Crystal  Symmetry  Case  Method  Remark  Result
m-O2Zr  -  Ga-Sc pair (GaZr–ScZr), charge -1, spin 1/2, about C1 symmetry, nucleus: Zr with 7 O at 2.05 to 2.28 Å, 2.28 Å from the atom with the most spin  HSE06  this charge is never the stable one  quadrupole coupling eQVzz/h of ⁹¹Zr -38.3 MHz; field-gradient asymmetry η 0.51; net spin on the atom (in its Voronoi cell) -0.012 electrons; net s spin on the atom (in its PAW sphere) -0.002 electrons; net p spin on the atom (in its PAW sphere) -0.001 electrons; net d spin on the atom (in its PAW sphere) -0.009 electrons
HfZrO4  Pc  Si on Hf's site next to Si on Hf's site, polar orthorhombic phase, Hf and Zr in alternate (001) planes, charge +1, spin 1/2, about C1 symmetry, nucleus: Zr with 7 O at 2.09 to 2.29 Å, 3.7 Å from the atom with the most spin  r²SCAN on HSE06 geometries  a lower, rearranged state exists  quadrupole coupling eQVzz/h of ⁹¹Zr 32.6 MHz; net spin on the atom (in its Voronoi cell) 0.000 electrons